monoclinic La₄As₃S [P2/c, No. 13]
functional: r²SCAN+rVV10
nearest neighbours (La–As): 3.04 Å
nearest neighbours (La–S): 3.04 Å

orthorhombic VCr₂B₄ [Immm, No. 71]
functional: r²SCAN
nearest neighbours (B–B): 1.73 Å
nearest neighbours (Cr–B): 2.15 Å
nearest neighbours (V–B): 2.27 Å

orthorhombic Ca₂MgCu [Cmcm, No. 63]
functional: r²SCAN
nearest neighbours (Mg–Cu): 2.68 Å
nearest neighbours (Ca–Cu): 3.05 Å

monoclinic Sr₄BiSbBr₂ [P2/m, No. 10]
functional: r²SCAN+rVV10
nearest neighbours (Sr–Sb): 3.23 Å
nearest neighbours (Sr–Bi): 3.26 Å
nearest neighbours (Sr–Br): 3.39 Å

Ni2RhZn2 [C2/m]
functional: r²SCAN
nearest neighbours (Ni–Zn): 2.52 Å
nearest neighbours (Ni–Rh): 2.55 Å

tetragonal ScZr₂Zn₂ [P4/mbm, No. 127]
functional: r²SCAN
nearest neighbours (Zn–Zn): 2.60 Å
nearest neighbours (Zr–Zn): 2.79 Å
nearest neighbours (Sc–Zn): 3.00 Å

orthorhombic Y₄GaSiN [Cmcm, No. 63]
functional: r²SCAN
nearest neighbours (Y–N): 2.29 Å
nearest neighbours (Y–Ga): 2.97 Å
nearest neighbours (Y–Si): 2.98 Å

orthorhombic ordered Hf₀.₅Zr₀.₅Fe₅ [Pmmm, No. 47]
functional: r²SCAN
nearest neighbours (Fe–Fe): 2.43 Å
nearest neighbours (Hf–Fe): 2.82 Å
nearest neighbours (Zr–Fe): 2.83 Å

orthorhombic Cs₂CuAuF₈ [Immm, No. 71]
functional: r²SCAN
nearest neighbours (Cu–F): 1.76 Å
nearest neighbours (Au–F): 1.93 Å
nearest neighbours (Cs–F): 3.00 Å

monoclinic RbCu₂I₂Br [P2₁/m, No. 11]
functional: r²SCAN+rVV10
nearest neighbours (Cu–Br): 2.49 Å
nearest neighbours (Cu–I): 2.62 Å
nearest neighbours (Rb–Br): 3.49 Å

monoclinic YOs₃O₉ [P2₁/m, No. 11]
functional: r²SCAN
nearest neighbours (Os–O): 1.84 Å
nearest neighbours (Y–O): 2.27 Å

tetragonal Mg₅Au₄Al₄ [I4/m, No. 87]
functional: r²SCAN
nearest neighbours (Au–Al): 2.61 Å
nearest neighbours (Mg–Au): 2.73 Å

monoclinic Rb₂NaTl₃I₆ [C2/m, No. 12]
functional: r²SCAN+rVV10
nearest neighbours (Na–I): 3.27 Å
nearest neighbours (Tl–I): 3.45 Å
nearest neighbours (Rb–I): 3.57 Å

BaMg4Ag4 [I4/m]
functional: r²SCAN
nearest neighbours (Mg–Ag): 2.70 Å
nearest neighbours (Ba–Ag): 3.58 Å

orthorhombic Co₂Ga [Pnma, No. 62]
functional: r²SCAN
nearest neighbours (Co–Ga): 2.49 Å

orthorhombic KPu₂Cl₇ [Cmmm, No. 65]
functional: r²SCAN+rVV10
nearest neighbours (Pu–Cl): 2.70 Å
nearest neighbours (K–Cl): 3.66 Å

RbK2In3Br6 [C2/m]
functional: r²SCAN+rVV10
nearest neighbours (In–Br): 3.18 Å
nearest neighbours (K–Br): 3.23 Å
nearest neighbours (Rb–Br): 3.35 Å

trigonal BaMnRhO₆ [P312, No. 149]
functional: r²SCAN
nearest neighbours (Mn–O): 1.87 Å
nearest neighbours (Rh–O): 1.92 Å
nearest neighbours (Ba–O): 2.66 Å

tetragonal CrPdAl₂ [P4/mmm, No. 123]
functional: r²SCAN
nearest neighbours (Cr–Al): 2.65 Å
nearest neighbours (Pd–Al): 2.65 Å

Sr2PI [R-3m]
functional: r²SCAN+rVV10
nearest neighbours (Sr–P): 3.01 Å
nearest neighbours (Sr–I): 3.51 Å

La3Au2Si4 [C2/m]
functional: r²SCAN
nearest neighbours (Si–Si): 2.39 Å
nearest neighbours (Au–Si): 2.46 Å
nearest neighbours (La–Si): 3.23 Å

monoclinic Co₂IO₆ [P2/m, No. 10]
functional: r²SCAN+U
nearest neighbours (I–O): 1.85 Å
nearest neighbours (Co–O): 1.92 Å

Pd3BiSb [C2/m]
functional: r²SCAN
nearest neighbours (Pd–Sb): 2.64 Å
nearest neighbours (Pd–Bi): 2.93 Å

orthorhombic ErCuO₃ [Pbcm, No. 57]
functional: r²SCAN
nearest neighbours (Cu–O): 1.80 Å
nearest neighbours (Er–O): 2.27 Å

rhombohedral Ag₃Sc₃ZrSe₈ [R3̄m, No. 166]
functional: r²SCAN
nearest neighbours (Sc–Se): 2.72 Å
nearest neighbours (Zr–Se): 2.72 Å
nearest neighbours (Ag–Se): 2.87 Å

monoclinic Rb₂VSeS₂ [C2/m, No. 12]
functional: r²SCAN+rVV10
nearest neighbours (V–S): 2.15 Å
nearest neighbours (V–Se): 2.28 Å
nearest neighbours (Rb–S): 3.28 Å

hexagonal LaAg₂Zn₃ [P6/mmm, No. 191]
functional: r²SCAN
nearest neighbours (Ag–Zn): 2.73 Å
nearest neighbours (Zn–Zn): 2.73 Å
nearest neighbours (La–Ag): 3.15 Å

K2NaAcBr6 [P21/c]
functional: r²SCAN+rVV10
nearest neighbours (Na–Br): 2.93 Å
nearest neighbours (Ac–Br): 3.02 Å
nearest neighbours (K–Br): 3.26 Å

YScIn2 [Pmmm]
functional: r²SCAN
nearest neighbours (In–In): 3.13 Å
nearest neighbours (Sc–In): 3.14 Å
nearest neighbours (Y–In): 3.28 Å

rhombohedral MgPd₆P [R3̄, No. 148]
functional: r²SCAN
nearest neighbours (Pd–P): 2.24 Å
nearest neighbours (Mg–Pd): 2.83 Å

monoclinic K₂Pd(NO₃)₄ [P2₁/c, No. 14]
functional: r²SCAN
nearest neighbours (N–O): 1.23 Å
nearest neighbours (Pd–O): 2.00 Å
nearest neighbours (K–O): 2.75 Å

monoclinic Li₄FeO(PO₄)₂ [C2/m, No. 12]
functional: r²SCAN+U
nearest neighbours (P–O): 1.50 Å
nearest neighbours (Fe–O): 1.81 Å
nearest neighbours (Li–O): 1.81 Å